Simulation summary

rock salt CaPo by r2SCAN+rVV10 -> volumetric mass density 6.02 g/cc, crystal binding energy relative to isolated atoms 3.96 eV per atom; vs measured: density 6.04 g/cm³ (halite type)
Ti5Sn2H8 in P4/mmm, #123 by r²SCAN -> volumetric mass density 5.34 g/cc, crystal binding energy relative to isolated atoms 3.70 eV per atom, DOS at EF 0.43 per eV per atom
RuAs4 in P2_1/c, #14 by r2SCAN+rVV10 -> volumetric mass density 7.12 g/cc, E_compound − E_competing phases 59 meV/atom, crystal binding energy relative to isolated atoms 4.01 eV per atom
TaFeB in P-62m, #189 by r²SCAN -> volumetric mass density 12.49 g/cc, E_compound − E_competing phases 32 meV/atom, crystal binding energy relative to isolated atoms 6.84 eV per atom, DOS at EF 0.39 per eV per atom
Li2Lu2Y4N7 in R-3m, #166 by r²SCAN -> volumetric mass density 6.85 g/cc, E_compound − E_competing phases 52 meV/atom, crystal binding energy relative to isolated atoms 5.75 eV per atom, DOS at EF 0.31 per eV per atom
MgAg3 in R-3m, #166 by r²SCAN -> volumetric mass density 8.28 g/cc, E_compound − E_competing phases -5 meV/atom, crystal binding energy relative to isolated atoms 2.71 eV per atom, DOS at EF 0.28 per eV per atom
TcO3 in Pm-3m, #221 by r²SCAN -> volumetric mass density 4.66 g/cc, crystal binding energy relative to isolated atoms 5.14 eV per atom, DOS at EF 0.239 per eV per atom
Pb2SnGeTe4 in Cm, #8 by r2SCAN+rVV10 -> volumetric mass density 7.27 g/cc, E_compound − E_competing phases 27 meV/atom, crystal binding energy relative to isolated atoms 3.27 eV per atom
Bi3Ni2Sb3O14 in C2, #5 by r2SCAN+U -> volumetric mass density 7.78 g/cc
Ga2TaNb3O12 in C2/m by r²SCAN -> volumetric mass density 6.55 g/cc, E_compound − E_competing phases 28 meV/atom, crystal binding energy relative to isolated atoms 6.38 eV per atom
α-Zn3(PO4)2 in C2/c, #15 by GGA-PBEsol -> volumetric mass density 3.78 g/cc, E_compound − E_competing phases -24 meV/atom; vs measured: density 3.83 g/cm³ (monoclinic)
RbB4N4 in P-6m2, #187 by r2SCAN+rVV10 -> volumetric mass density 1.90 g/cc, E_compound − E_competing phases 18 meV/atom, crystal binding energy relative to isolated atoms 6.26 eV per atom, DOS at EF 0.10 per eV per atom